Calculated properties

| Crystal | Case | Method | Remark | Core-level In 3d binding-energy shift (relative to its element's mean in the defect-free film) [eV] |
|---|---|---|---|---|
| amorphous InGaZnO4 generated with a cooling rate of 3 K/ps | In atom (neighbours O at 2.06, 2.10, 2.16, 2.28 and 2.29 Å; H at 1.95 Å; nearest metal Ga at 2.99 Å; 1.95 Å from the defect) at an O vacancy holding one H (charge +1; as H on metal; the missing O was bonded to 3 In and 1 Zn; nearest metals In at 2.1 Å, In at 2.1 Å, In at 2.5 Å, Zn at 2.7 Å and Ga at 3.1 Å) | LAK ΔSCF on r2SCAN geometries | not checked against measurements; a learned potential made the glass; without the cell's charged background, about 0.2 eV higher per unit of positive charge | -0.31 |